Simulation summary

SnSi<sub>3</sub>CGe<sub>3</sub> (space group #38) | DFT (LDA) | DOS within ~0.4 eV of E<sub>F</sub>: 0.251 states/eV per atom
ScHfN<sub>2</sub> (space group #123), bismuth atom occupying a hafnium lattice site (Bi<sub>Hf</sub>), substituted fraction x = 1/8 | HSE12s | DOS within ~0.4 eV of E<sub>F</sub>: 0.179 states/eV per atom
MoIr6Rh (space group P-6m2) | TM | DOS within ~0.4 eV of E<sub>F</sub>: 1.003 states/eV per atom
YPd4Zn8 (space group C2/m), neutral Zn vacancy (site 1 of 4), 26-atom cell | r²SCAN+rVV10 | DOS within ~0.4 eV of E<sub>F</sub>: 0.411 states/eV per atom
ZrTi2Pt9 (space group P4/mmm) | DFT-r2SCAN (remark: doubtful: the average over energy may be far from the value at the Fermi level itself, and can even change the other way) | DOS within ~0.4 eV of E<sub>F</sub>: 0.505 states/eV per atom
ScZrTe (space group P4/nmm), W substituting for Sc, 1 in 8 | DFT-HSE06 | DOS within ~0.4 eV of E<sub>F</sub>: 0.516 states/eV per atom
TiW<sub>2</sub>Mn (space group #216), chromium atom occupying a manganese lattice site (Cr<sub>Mn</sub>), substituted fraction x = 1/8 | r²SCAN+rVV10 | DOS within ~0.4 eV of E<sub>F</sub>: 0.672 states/eV per atom
Mg2VO4 (space group Fd-3m), Cu substituting for Mg, 1 in 8 | DFT-PBEsol | DOS within ~0.4 eV of E<sub>F</sub>: 0.342 states/eV per atom | DOS spin polarization near E<sub>F</sub>: 97.23 % | net spin magnetisation per cell: 3 μB | maximum site-projected spin moment: 0.729 μB
Sc<sub>10</sub>Ga<sub>3</sub>Bi<sub>3</sub> (space group #189) | DFT-r2SCAN | DOS within ~0.4 eV of E<sub>F</sub>: 0.691 states/eV per atom
HfTi<sub>2</sub>N<sub>3</sub> (space group #2), neutral hafnium on the titanium site (Hf<sub>Ti</sub>) (site 2 of 2), calculated in a cell of 24 atoms | DFT-PBEsol | DOS within ~0.4 eV of E<sub>F</sub>: 0.394 states/eV per atom
Mg<sub>3</sub>Pt<sub>2</sub>PdGa<sub>3</sub> (space group #157) | DFT-PBEsol | DOS within ~0.4 eV of E<sub>F</sub>: 0.328 states/eV per atom
MgYGe (space group #139), aluminum atom occupying a germanium lattice site (Al<sub>Ge</sub>), substituted fraction x = 1/10 | DFT (LDA) | DOS within ~0.4 eV of E<sub>F</sub>: 0.400 states/eV per atom
Hf3GeN2 (space group P63/mmc) | BEEF-vdW | DOS within ~0.4 eV of E<sub>F</sub>: 0.314 states/eV per atom
Sr<sub>7</sub>Au<sub>3</sub> (space group #186) | DFT-r2SCAN | DOS within ~0.4 eV of E<sub>F</sub>: 0.795 states/eV per atom
Ti<sub>6</sub>PtAu (space group #200), neutral vacant titanium site (Va<sub>Ti</sub>), calculated in a cell of 32 atoms | HISS | DOS within ~0.4 eV of E<sub>F</sub>: 0.686 states/eV per atom
CaYIrZn (space group #5) | optB88-vdW | DOS within ~0.4 eV of E<sub>F</sub>: 0.632 states/eV per atom
PtSi<sub>2</sub> (space group #58), iridium atom occupying a platinum lattice site (Ir<sub>Pt</sub>), substituted fraction x = 1/8 | DFT-r2SCAN | DOS within ~0.4 eV of E<sub>F</sub>: 0.313 states/eV per atom
MgSc<sub>2</sub>Sn (space group #123) | DFT-HSE06 | DOS within ~0.4 eV of E<sub>F</sub>: 0.738 states/eV per atom
Y<sub>6</sub>As<sub>2</sub>SbBi<sub>3</sub> (space group #2), neutral vacant yttrium site (Va<sub>Y</sub>) (next to 2 As, 3 Bi and 1 Sb), calculated in a cell of 36 atoms | DFT-PBEsol | DOS within ~0.4 eV of E<sub>F</sub>: 0.313 states/eV per atom
TaV<sub>5</sub>C<sub>6</sub> (space group #12) | r²SCAN+D3(BJ) | DOS within ~0.4 eV of E<sub>F</sub>: 0.520 states/eV per atom
Nb<sub>2</sub>W<sub>2</sub>S<sub>5</sub>Se<sub>3</sub> (space group #6), phosphorus atom occupying a sulfur lattice site (P<sub>S</sub>) (site 2 of 5), substituted fraction x = 1/10 | rVV10 | DOS within ~0.4 eV of E<sub>F</sub>: 0.553 states/eV per atom
TiNi<sub>2</sub>Si<sub>2</sub> (space group #139), aluminum atom occupying a silicon lattice site (Al<sub>Si</sub>), doped with 5.56% aluminum | DFT-r2SCAN | DOS within ~0.4 eV of E<sub>F</sub>: 0.661 states/eV per atom
Pt<sub>6</sub>PdSn (space group #123), neutral tin on the platinum site (Sn<sub>Pt</sub>) (next to 4 Pd and 8 Pt), calculated in a cell of 32 atoms | DFT-r2SCAN | DOS within ~0.4 eV of E<sub>F</sub>: 0.837 states/eV per atom
MgTa<sub>4</sub>Rh<sub>5</sub> (space group #123), neutral rhodium on the magnesium site (Rh<sub>Mg</sub>), calculated in a cell of 40 atoms | TM | DOS within ~0.4 eV of E<sub>F</sub>: 0.870 states/eV per atom
Hf<sub>5</sub>Ti<sub>3</sub>C<sub>2</sub>N<sub>4</sub> (space group #1) | DFT-HSE06 | DOS within ~0.4 eV of E<sub>F</sub>: 0.247 states/eV per atom
Fe<sub>3</sub>Co<sub>2</sub>Ga (space group #12) | DFT-r2SCAN | DOS within ~0.4 eV of E<sub>F</sub>: 0.580 states/eV per atom | DOS spin polarization near E<sub>F</sub>: -50.59 % | maximum site-projected spin moment: 2.881 μB
La<sub>4</sub>Zn<sub>4</sub>AlIn<sub>3</sub> (space group #6) | DFT-r2SCAN | DOS within ~0.4 eV of E<sub>F</sub>: 0.564 states/eV per atom | shear modulus (VRH average): 38.20 GPa | Hill-averaged Young's modulus: 93.12 GPa | E<sub>mix</sub> (ref. LaZnAl and LaZnIn, both C2/m): 4.297 meV per atom | Poisson's ratio (Voigt–Reuss–Hill average): 0.219 | polycrystalline longitudinal elastic wave velocity v<sub>l</sub>: 4.005 km/s
NbPtS<sub>4</sub> (space group #164) | DFT-r2SCAN | DOS within ~0.4 eV of E<sub>F</sub>: 0.301 states/eV per atom
Pt<sub>3</sub>Cu (space group #12), neutral vacant platinum site (Va<sub>Pt</sub>) (next to 12 Pt), calculated in a cell of 36 atoms | DFT-PBEsol | DOS within ~0.4 eV of E<sub>F</sub>: 1.055 states/eV per atom
TiCuAl<sub>5</sub> (space group #160), neutral oxygen interstitial defect (O<sub>i</sub>), calculated in a cell of 28 atoms | DFT-HSE06 | DOS within ~0.4 eV of E<sub>F</sub>: 0.437 states/eV per atom
ZrIrIn<sub>5</sub> (space group #123) | vdW-DF2 | DOS within ~0.4 eV of E<sub>F</sub>: 0.455 states/eV per atom
Mo2V2S5Te3 (space group Cm), Sb substituting for Te (site 3 of 3), 1 in 6 | HSE06+D3(BJ) (remark: doubtful: the cell isn't fully relaxed) | DOS within ~0.4 eV of E<sub>F</sub>: 0.277 states/eV per atom